DFT results

DFT (r2SCAN) gives ordered Mg0.5Zn0.5Lu (space group No. 123) (remark: without LO-TO splitting) a maximum zone-center phonon frequency (no LO-TO splitting) of 229 cm^-1. WC gives RhCd2 (space group No. 123) a N(E) within ~0.4 eV of E_F of 0.376 states/eV per atom.